{"compound": "Fr2NaMoI6", "space_group": "Fm-3m, #225", "method": "r2SCAN+U+rVV10", "position of the highest-frequency peak in the molybdenum NQR spectrum [MHz]": 0.0017, "electric field gradient (EFG) V_zz at iodine nuclei [×10²¹ V/m²]": 38.8, "electric field gradient asymmetry η at the iodine nucleus": 0.00, "unsigned quadrupole coupling constant (QCC) of I [MHz]": 645, "position of the highest-frequency peak in the iodine NQR spectrum [MHz]": 194}
{"compound": "La2RhBi4", "space_group": "P-4m2", "method": "r2SCAN+rVV10", "modulus of rigidity (G) [GPa]": 20.2, "Young's modulus [GPa]": 54.5, "Poisson coefficient": 0.35, "ρ_calc [g/cc]": 9.59, "bulk modulus [GPa]": 59.2, "universal anisotropy index (5G_V/G_R + K_V/K_R − 6)": 2.0}
{"compound": "CsKHgBr4", "space_group": "P2_1/m, #11", "method": "DFT (r2SCAN)", "r2SCAN gap without SOC [eV]": 2.77}
{"compound": "Sr2ZnO3", "space_group": "Pnma, #62", "method": "hybrid DFT (HSE06)", "calculated lowest direct bandgap [eV]": 4.30, "calculated band gap with SOC [eV]": 4.29}